Calculated properties

When tetragonal AgCuScAlS<sub>4</sub> (space group I-4, #82) is calculated with HSE06 hybrid DFT (remark: doubtful: it includes the strain energy of another functional's geometry), the energy of mixing from AgCuAl2S4 and AgCuSc2S4 in the I-42m structure is -4.176 meV/atom.